According to r2SCAN+rVV10, the band of the antisymmetric Hf-Cl stretch of Cl bonded to Hf (mixed with the skeletal bend at Hf bonded to two Cl and three O; 2 modes per cell) at the reacting site after the step O-HfCl3* + iPrOH → O-HfCl2(OiPr)* + HCl (earlier: HfCl4 binds at O-H and loses Cl as HCl) on (101)-oriented alpha-cristobalite SiO2 with 4.9 Q3 Si-OH surface sites per nm² (1.6 nm² cell) (remark: the product may have lower forms) has an average length of the stretching bonds of 2.393 Å and a Cartesian harmonic force constant k coupling the two atoms along their bond of 11.0 eV/Å².